First-principles data

1. c-boron nitride, O-vacancy pair (O_{N}–V_{B}), charge 0, spin 1, about C3v symmetry, nucleus: N with 4 B at 1.56 to 1.58 Å, 2.46 Å from the atom with the most spin, mean of 3 alike: DD-PBE0 on HSE06 geometries ¹⁴N Fermi contact hyperfine constant 2.82 MHz, dipolar hyperfine coupling T of ¹⁴N (A∥ = A_iso + 2T) 1.05 MHz, C_Q(¹⁴N) 0.10 MHz, local spin population from Voronoi analysis 0.032 electrons
2. unpassivated Cu2O(111) surface, reaction Cu* + Ga(CH3)3(g) → [1 Ga in Cu's place, with 2 CH3 adsorbed]* + Cu(CH3)(g) at a top Cu atom (originally bonded to 1 O), 1.24 nm² supercell: r2SCAN+rVV10 (remark: not checked against measurements) conversion reaction energy 0.20 eV
3. monoclinic HfO2 in P21/c, Y on Hf's site next to Zr on Hf's site, charge +1, spin 1, about C1 symmetry, nucleus: O with 2 Hf at 2.15 to 2.17 Å and 1 Y at 2.37 Å, with the most spin: hybrid DFT (HSE06) isotropic part of the ¹⁷O hyperfine tensor -22.2 MHz, A_dip(¹⁷O) (A∥ = A_iso + 2A_dip) -60.1 MHz, eQV_zz/h at the ¹⁷O nucleus -14.3 MHz, EFG asymmetry (V_xx − V_yy)/V_zz 0.30, local spin population from Voronoi analysis 0.804 electrons, s-orbital spin population in the atom's PAW sphere 0.011 electrons
4. SiH(CH3)3 adsorbed on Ru(0001) precovered with 11.8 F per nm², 1.02 nm² cell: RPBE//rev-vdW-DF2 (remark: the same calculation in rev-vdW-DF2 missed its lab check on clean surfaces) E_ads (negative if bound) 0.30 eV
5. gaseous Gd(C10H10F7O2)3(bipy) (C10H10F7O2 has SMILES CC(C)(C)C(=O)C=C([O-])C(F)(F)C(F)(F)C(F)(F)F), of the crystal in space group P21/c, Z = 4 (primitive cell), hypothetical packing adopted from the Dy analogue: rev-vdW-DF2 permanent dipole moment 9.00 D, ⟨Gd–O⟩ 2.342 Å, ⟨Gd–N⟩ 2.564 Å
6. Sc(MeCp)3 adsorbed on α-cristobalite SiO2(101) with 4.9 single silanols per nm², intact molecule, surface coverage 0.61 nm^-2: r2SCAN+rVV10 (remark: partly dissociated, with a bond stretched by over 18%) vacuum-level change caused by the adsorbate -0.10 eV
7. polar orthorhombic (Pca21) HfO2 with Ho on 6.25% of the cation sites and compensating vacancies on 1.56% of the O sites, stress-free, one quasi-random Hf30Ho2O63 cell, uniform polarization reversal with the polar and spacer layers swapping roles: DFT (r2SCAN) (remark: the same calculation in r2SCAN+rVV10 missed its lab check; another path to the same state is lower; real films switch at far lower fields) intrinsic coercive field from the maximum slope of the switching path, forward 13.9 MV/cm, intrinsic coercive field from the maximum slope of the switching path, backward 11.7 MV/cm
8. beta-Ga2O3 in C2/m, Ca on Ga's site next to a vacancy of O, charge -1, on the O site with 3 Ga at 1.84 to 1.94 Å and the Ga site with 6 O at 1.94 to 2.07 Å, atom: O with 2 Ga at 1.80 to 1.90 Å and 1 Ca at 2.20 Å, 2.2 Å from the defect: r2SCAN ΔSCF (remark: such values missed their lab check) O 1s BE shift referenced to the same crystallographic site in the pristine host -1.00 eV, O 1s core-level shift with respect to the site-averaged pristine bulk value -1.23 eV, O 1s initial-state CLS vs. the equivalent site in defect-free bulk -1.04 eV, final-state term of the O 1s CLS (referenced to the equivalent site in the defect-free bulk) 0.04 eV
9. polar Pca2₁ phase of ZrO2 with 6.25 cat.% Ca and 12.5 cat.% Nb, fully relaxed Zr26Nb4Ca2O64 supercell, one special quasi-random structure: r2SCAN+rVV10 mean Bader charge on Nb atoms 2.87 e, mean Bader charge on Zr atoms 2.69 e, mean Bader charge on Ca atoms 1.58 e, mean Bader charge on O atoms -1.32 e
10. F occupying the oxygen site in a-InGaZnO4 cooled from the melt at 270 K/ps, site-averaged value: HISS (remark: a learned potential made the glass; not checked against measurements; the sites that gave a value needn't be typical) Fermi level, counted upwards from the conduction band minimum, at which the ion takes two electrons and parts into a neutral O vacancy and a distant ion (charge +1) 0.27 eV
11. wurtzite GaN in P63mc, Gd on Ga's site, neutral: HSE06 (partly with r2SCAN force constants) + T-matrix (remark: not checked against measurements; from a small supercell, whose images affect the defect strongly) lowest phonon scattering resonance frequency (sharp or broad) from phase-shift analysis 2.6 THz
12. reaction 3 WO2Cl2(g) + 4 CO(g) → W(s) + 2 WOCl3(g) + 4 CO2(g): ωB97M-V with measured sublimation enthalpies (remark: this method missed its lab check) enthalpy change of the reaction at 298 K -1.39 eV